Computed values

| Formula | Space group | Functional | Modulus of rigidity [GPa] | Young modulus [GPa] |
|---|---|---|---|---|
| tetragonal MnCo$_2$Ga$_3$ | P4/mmm | r2SCAN | 64 | 164 |
| monoclinic Mn$_8$FeGe$_7$N$_{16}$ | P2 | r2SCAN | 69 | 181 |
| orthorhombic HgV$_2$O$_6$ (mercury(II) metavanadate) | Pbcn | r2SCAN+D4 | 38 | 104 |
| cubic Ca$_2$Y$_6$SbSe$_7$ | Fm$\bar{3}$m | r2SCAN | 45 | 113 |
| orthorhombic Ag$_2$BeSiO$_4$ | C222$_1$ | r2SCAN | 41 | 113 |
| monoclinic Mg$_6$Pt$_5$H$_7$ | C2/m | r2SCAN | 44 | 116 |
| Mo(PO4)N | P4/n | r2SCAN+rVV10 | 57 | 128 |
| LiGa4As3Te2 | I-4m2 | r2SCAN+rVV10 | 25 | 66 |